Computed values

Calculations on the Σ11 (441)/(-2-25)[1-10] asymmetric tilt grain boundary in bcc Ta with DFT (PBEsol) (remark: not checked against measurements; may depend on the cell's size) yield a W_sep of 4.27 J m-2.
Calculations on an O atom (neighbours Zn at 1.83 Å (which has 3 O), Ga at 1.84 Å (4 O), In at 2.15 Å (6 O); 3.07 Å from the defect) at an O vacancy (charge +2; the missing O was bonded to 1 Ga and 3 Zn; nearest metals Ga at 2.3 Å, Zn at 2.6 Å, Zn at 3.1 Å, Zn at 3.5 Å and Ga at 3.6 Å) in amorphous InGaZnO₄ with a low mass density of 5.53 g cm⁻³ with LAK ΔSCF on r2SCAN geometries (remark: not checked against measurements; a learned potential made the glass; without the cell's charged background, about 0.2 eV higher per unit of positive charge) yield an O 1s core-level binding energy shift relative to the O average in the defect-free film of -0.16 eV.
With DFT (r2SCAN), we obtain for Cl at the coincidence interface of Cu(111) with Ta-terminated rock-salt TaN(111) (substituting on the most compressed Cu site, one solute atom per 0.72 nm², matched at 13:9 surface cells, rotated by 13.9°, TaN strained by -2.3% and -2.3%) (remark: not checked against measurements; an idealized interface, with no sites tried inside the TaN; the partner has distorted) an energy change on moving the solute from a substitutional site in bulk Cu to the segregation site of -0.48 eV.
Calculations on one Se atom on free-standing pristine hexagonal bilayer SiO2 with r2SCAN+rVV10 (remark: r2SCAN+rVV10 missed the one such barrier measured) yield a transition-state energy E_TS for penetration (isolated-atom reference) of 0.83 eV.
With transition-state theory on rev-vdW-DF2//r2SCAN+rVV10, we obtain for the etch step (*Ge)GeCl3 + Cl(g) → *Ge• + GeCl4(g) (Cl• breaking the last Ge-Ge back bond; once the site has reacted with 2 Cl2) on Ge(100)-(2×1):Cl with one Cl on each dimer atom (A = 1.28 nm² per surface cell) (remark: r2SCAN+rVV10 missed its lab check on barriers; includes the strain of a crowded layer; semilocal DFT tends to lower or remove radicals' barriers) a lg(k/s⁻¹) at 25 °C, reactant already adsorbed of 8.7, a lg(k/s⁻¹) at 250 °C, reactant already adsorbed of 10.2 and a lg(k/s⁻¹) at 600 °C, reactant already adsorbed of 11.0.
Calculations on the third intermediate in the aqueous cleavage of the Si-N bond of SiH2(NH2)-NHSiH3 (a cluster model of hydrogen-rich nitride or polysilazane) by acid hydrolysis with H3O⁺ (3 further explicit waters, etchant at 1 mol/L, associative path; at this point: adduct) with ωB97M-V/SMD//B3LYP-D4 yield a Wiberg bond index of the Si–N bond to the leaving group of 0.42, a net atomic charge of the silicon centre from intrinsic atomic orbitals of 1.28 e, a leaving-nitrogen IAO charge of -0.93 e and a WBI(Si–O, new bond) of 0.74.
Calculations on interstitial Ru in monoclinic HfO2 [P21/c] (in its lowest form at each charge) with DD-r2SCAN (remark: the spin is unsure; not checked against measurements) yield a relaxation volume (charge state +2, electron reservoir at the VBM) of 9.2 Å³ and a relaxation volume for q = +2, E_F at the CBM of 11.7 Å³.
Calculations on C on Si's site next to a vacancy of Si in diamond cubic Si [Fd-3m] (net spin 1 μB at charge +1 and 0 μB at charge 0) with DFT (r2SCAN) (remark: the spin is unsure; may be a broken-symmetry spin state; such values missed their lab check) yield a reorganization energy in charge state +1, from the optimized geometry of charge state 0 of 0.12 eV, a Huang–Rhys factor S for relaxation in charge state +1 from the geometry of charge state 0 of 10, an effective phonon frequency ħΩ for charge state +1 in the +1/0 configuration coordinate diagram of 12 meV, a reorganization energy in charge state 0, from the optimized geometry of charge state +1 of 0.16 eV, a Huang–Rhys factor S for relaxation in charge state 0 from the geometry of charge state +1 of 12 and an effective phonon frequency ħΩ for charge state 0 in the +1/0 configuration coordinate diagram of 13 meV.
Calculations on N on O's site next to a vacancy of Mg in MgO [Fm-3m] (charge -2, spin 1/2, about C4v symmetry, nucleus: Mg with 5 O at 2.05 to 2.18 Å and 1 N at 2.09 Å, 2.09 Å from the atom with the most spin, mean of 4 alike) with hybrid DFT (HSE06) (remark: the isotropic part lacks core polarization) yield an isotropic part of the ²⁵Mg hyperfine tensor of 3.91 MHz and a ²⁵Mg axial hyperfine parameter b (A∥ = a + 2b) of -0.23 MHz.
With RPBE, we obtain for a 3-atom Pd cluster on bare TiN(111), ending in Ti (lowest form found, unreacted with the surface) (remark: the same calculation in r2SCAN+rVV10 missed its lab check; the program warned about an electronic state; the slab's magnetism may be an artefact) an average adatom–adatom binding energy per atom of the cluster, isolated-adatom reference (positive = attractive) of 0.07 eV and an E_detach (one atom to an isolated adatom) of 0.13 eV.
With DFT (r2SCAN), we obtain for the Σ7 (0001) twist grain boundary in hcp Zr (remark: this method missed its lab check; may include another fault beside the boundary) a grain-boundary energy γ_GB of 0.341 J m-2 and an interfacial excess volume per unit area of 0.04 Å.
With ωB97X-D3(BJ), we obtain for gaseous Te(NMe2)2⁺ (doublet, cation of: bis(dimethylamido)tellurium) a stockholder (Hirshfeld) charge on Te of 0.57 e, a lowest Hirshfeld charge on a single dimethylamido ligand of 0.11 e, a maximum Hirshfeld charge among the dimethylamido ligands of 0.31 e, an unpaired spin population on tellurium from Hirshfeld analysis of 0.42, a lowest Hirshfeld spin population (N_α − N_β) of one dimethylamido ligand of 0.03 and a maximum Hirshfeld spin population (α − β) of one N(CH₃)₂ fragment of 0.55.
With DFT (r2SCAN), we obtain for MgPt5As [P4/mmm] (r2SCAN structure) a Sharvin conductance per unit area through the (001) plane of 0.421 ×10¹⁵ S/m², a Sharvin conductance per unit area through the (100) plane of 0.453 ×10¹⁵ S/m², a Sharvin conductance per unit area through the (110) plane of 0.463 ×10¹⁵ S/m², a Sharvin conductance per unit area through the (101) plane of 0.458 ×10¹⁵ S/m² and a Sharvin conductance per unit area through the (111) plane of 0.465 ×10¹⁵ S/m².
With r2SCAN+rVV10, we obtain for the reaction Si-O + HCl → Si-Cl + H-O of one molecule with one Si-O bond in methylated silica glass (SiCOH) with three Si atoms for every two methyl groups (simulation cell Si₂₇C₁₈O₄₅H₅₄) (product state for one representative 1.62 Å bond, attacked Si coordinated to 3 O and 1 C, leaving O coordinated to 2 Si at 150° to that bond) (remark: the glass is a bond-switching model) a net Bader charge of the silicon atom under attack of 3.07 e, a Bader charge on the leaving O atom of -1.48 e, a net atomic charge of the molecule's Cl from Bader analysis of -0.76 e and a Bader charge on the transferred H atom of 0.66 e.
With TASK, we obtain for β-LiAl [Fd-3m] (remark: not checked against measurements) a Sharvin conductance per unit area through the (001) plane of 0.0657 ×10¹⁵ S/m², a Sharvin conductance per unit area through the (110) plane of 0.0678 ×10¹⁵ S/m², a Sharvin conductance per unit area through the (111) plane of 0.0690 ×10¹⁵ S/m² and an average Sharvin conductance per unit area over all plane orientations of 0.0678 ×10¹⁵ S/m².
Calculations on the dissociation of adsorbed MoNCl₄ into adsorbed MoNCl₃ and Cl on Mo/N-terminated β-Mo₂N(001) with optB88-vdW//rev-vdW-DF2 (remark: the same calculation in rev-vdW-DF2 missed its lab check) yield a reaction barrier measured from the adsorbed reactant of 0.68 eV.
Calculations on the reaction [C5H9O2]* + Hf(NMe2)4 → NMe2* + [C5H9O2]Hf(NMe2)3* (Hf(NMe2)4 = tetrakis(dimethylamido)hafnium) at a full inhibitor layer of pivalic acid (bound by tBuCOOH → C5H9O2* + ½ H2; 3.8 per nm²), less one molecule per cell, on Ru (0001), bare (slab cell with a surface area of 1.57 nm²) with r2SCAN+rVV10 (remark: not checked against measurements) yield a transition-state energy referenced to the reactants at infinite separation of 0.70 eV and an E_a from the adsorbed state of 1.89 eV.
With hybrid DFT (HSE06), we obtain for a nearest-neighbor Sb_Si–Fᵢ pair in zinc-blende SiGe (alloy with ordered site occupancies, energetically preferred defect structure taken separately for each charge) (remark: not checked against measurements) a defect relaxation volume for q = 0 of 18.4 Å³, a (dE_f/dε_∥)_min over orientations, (001) biaxial strain, tension positive, q = 0 of -128 meV/%, a biaxial strain coefficient of the defect formation energy ((001) plane, tensile positive), highest value over all orientations, charge state 0 of -126 meV/%, a lowest slope of formation energy vs. tensile strain among defect orientations, uniaxial stress along [110], charge 0 of -73 meV/% and a strain derivative of the defect formation energy for uniaxial stress along [110] (tensile strain positive), charge state 0, maximum over defect orientations of -47 meV/%.
Calculations on the reaction S-H* + HfCl4 → S-HfCl3* + HCl (first ligand exchange) on zinc-blende ZnS(110), with one H2S for each top Zn, a third of them split into SH and H (1.22 nm² cell) with transition-state theory on HSE06-D3(BJ)//r2SCAN+rVV10 (remark: r2SCAN+rVV10 missed its lab check on barriers; the products lie above the transition state) yield a common logarithm of the rate constant in s⁻¹ for the adsorbed reactant to cross the barrier at 100 °C of 3.3, a common logarithm of the rate constant in s⁻¹ for the adsorbed reactant to cross the barrier at 200 °C of 5.4, a common logarithm of the rate constant in s⁻¹ for the adsorbed reactant to cross the barrier at 300 °C of 6.7 and a common logarithm of the rate constant in s⁻¹ for the adsorbed reactant to cross the barrier at 400 °C of 7.6.
Calculations on inward diffusion of H at the Si-terminated C54-TiSi2(111) surface (axes a < b < c, 1.5 H atoms/nm², from its most stable site on the surface to that up to 2.15 Å deep, no tunneling) with rev-vdW-DF2 + harmonic transition-state theory (remark: not checked against measurements; the clean surface is partly reconstructed) yield a log₁₀ rate constant (s⁻¹) at 200 °C of 5.4, a log₁₀ rate constant (s⁻¹) at 300 °C of 6.7 and a log₁₀ rate constant (s⁻¹) at 400 °C of 7.7.
With transition-state theory on r2SCAN+rVV10, we obtain for the reaction [C6H5N]H* + Mo(NtBu)2(NMe2)2 → [C6H5N]Mo(NtBu)2(NMe2)* + HNMe2 (Mo(NtBu)2(NMe2)2 = bis(tert-butylimido)bis(dimethylamido)molybdenum) at a full inhibitor layer of aniline (bound by aniline → C6H6N* + ½ H2; 2.6 per nm²) on Mo (110), bare (in-plane cell area 1.54 nm², pressure of the gas 10 Pa) (remark: not checked against measurements; from a constrained structure, not a true saddle; with estimated vibrations) an Arrhenius parameter E_a for the rate constant from the adsorbed state at 250 °C of 1.44 eV, a log10 of the frequency factor for reaction of the adsorbed molecule in s⁻¹ at 250 °C of 9.5, a log10[k(250 °C)/s⁻¹] for the adsorbed precursor state reacting of -4.4, a log10 of the reverse rate constant in s⁻¹ at 250 °C of 8.8 and a log10 of the reactive uptake coefficient at 250 °C of -16.1.
With DFT (PBEsol), we obtain for layered hexagonal (held flat) Al0.67Sc0.33N with Si on 18.8% of the cation sites and compensating vacancies on 6.25% of the cation sites (stress-free, one quasi-random Al20Sc16Si9N48 cell) (remark: not checked against measurements) a lattice parameter a of 3.394 Å and a lattice parameter c of 4.291 Å.
With DD-RSH-CAM, we obtain for Co on Be's site in wurtzite BeO [P63mc] (remark: this method missed its lab check on levels) an emission bandwidth at 300 K for electron capture by a center of charge +1 of 0.88 eV.
Calculations on the gas-phase reaction Sc(guan)3 → Sc(guan)2 + guan (guan: N,N'-diisopropyl-2-dimethylamidoguanidinato) with PBE0-D3(BJ) yield a Sc-L bond length in the reactant (L = leaving ligand, bound through N) of 2.214 Å, a Wiberg-Mayer bond order to the leaving group (total) of 0.84, a Bader charge of the leaving ligand in the reactant of -0.70 e and an electronic dissociation energy to unrelaxed fragments of 552 kJ mol⁻¹.
With hybrid DFT (HSE06), we obtain for lanthanum-substituted ZrO₂ in the ferroelectric o-phase (Pca21) with a cation doping level of 6.25%, a compensating vacancy concentration of 1.56% of O sites and sequential dopant filling of adjacent (001) cation layers (zero external stress, Zr₃₀La₂O₆₃ periodic cell, one domain, index 1 for the long axis and 3 for the polar axis, pointing along P relative to fluorite) (remark: not checked against measurements) an elastic stiffness coefficient c11 (Voigt notation) of 315 GPa, an elastic stiffness coefficient c22 (Voigt notation) of 374 GPa, an elastic stiffness coefficient c33 (Voigt notation) of 364 GPa, an elastic stiffness coefficient c23 (Voigt notation) of 119 GPa, an elastic stiffness coefficient c13 (Voigt notation) of 95 GPa and an elastic stiffness coefficient c12 (Voigt notation) of 124 GPa.
With ωB97M-V//ωB97X-D3(BJ), we obtain for the gas-phase dissociative electron attachment e⁻ + Ru(dmbd)(CO)3 → Ru(dmbd)(CO)2⁻ + CO (dmbd: 2,3-dimethylbutadiene) (remark: not checked against measurements) a thermochemical threshold E_th(0 K) of 0.51 eV.
With transition-state theory on r2SCAN+rVV10, we obtain for the reaction N-H* + SiH2(NEt2)2 → N-SiH2(NEt2)* + HNEt2 (SiH2(NEt2)2 = bis(diethylamino)silane) on amorphous Si₃N₄ surface with 4.3 NH₂ nm⁻² and 4.3 NH nm⁻² (in-plane cell area 2.33 nm², pressure of the gas 10 Pa) (remark: this method missed its lab check on sticking probabilities; its edge-sharing tetrahedra may be unusually reactive; one patch of a glass that a learned potential made; the slab has a lower form) an Arrhenius parameter E_a for the rate constant from the adsorbed state at 250 °C of 1.27 eV, a log10 of the frequency factor for reaction of the adsorbed molecule in s⁻¹ at 250 °C of 11.5, a log10[k(250 °C)/s⁻¹] for the adsorbed precursor state reacting of -0.7, a log10 of the reverse rate constant in s⁻¹ at 250 °C of -2.1 and a log10 of the reactive uptake coefficient at 250 °C of -11.9.
With CCSD(T)//ωB97X-D3(BJ), we obtain for the gas-phase dissociative ionization e⁻ + 4-ClC6H4NH2 → C6H6N (SMILES Nc1cc[c]cc1) + Cl⁺ + 2 e⁻ (parent molecule: 4-chloroaniline) a thermochemical threshold E_th(0 K) of 17.05 eV.
With r2SCAN (VASP), we obtain for Bi substituting for As at the (110) antiphase boundary in GaAs [#216] (slid along the fault plane from the ideal geometry, net charge 0, vs. the equivalent bulk site) (remark: not checked against measurements; the reference site may not be converged) a site energy ΔE with a coordination shell of 1 As and 3 Ga, 1.1 Å from the central plane of the planar defect of -0.289 eV, a segregation energy at a site with 4 gallium neighbours, 3.0 Å from the fault centre of 0.049 eV, a segregation energy at a site with 4 gallium neighbours, 5.0 Å from the fault centre of -0.017 eV and a segregation energy at a site with 4 gallium neighbours, 7.0 Å from the fault centre of 0.050 eV.
Calculations on 3-atom Ti nucleus on a Cu(111) substrate (lowest total energy among the structures sampled, no cluster-surface reaction) with DFT (PBEsol) (remark: the same calculation in r2SCAN+rVV10 missed its lab check) yield an average adatom–adatom binding energy per atom of the cluster, isolated-adatom reference (positive = attractive) of 0.80 eV, an E_detach (one atom to an isolated adatom) of 1.43 eV, a formation energy per metal atom (reference: bulk metal) of 1.18 eV and a per-atom atomization energy of the supported cluster, to free atoms and the bare surface of 4.64 eV.
With hybrid DFT (HSE06), we obtain for a nearest-neighbor F_C–V_C pair in 4H-SiC [#186] (lowest-energy structure taken separately for each charge) (remark: not checked against measurements) an acceptor ionization energy (0/-) of 2.22 eV, a pressure dependence of the (0/-1) level above E_V, d(E_T − E_V)/dP of -2 meV/GPa and a pressure coefficient of E_C − ε(0/-1) of 4 meV/GPa.
Calculations on an O atom (neighbours Ga at 1.79 Å (which has 4 O), Zn at 1.90 Å (4 O), In at 2.06 Å (6 O)) in In-Ga-Zn oxide (amorphous, 4:1:1 metal atomic ratio) (pristine structure from quench run 1) with DFT (r2SCAN) (remark: not checked against measurements; a learned potential made the glass) yield an O 1s BE shift (initial state only) vs. mean O BE of the defect-free film of 0.15 eV.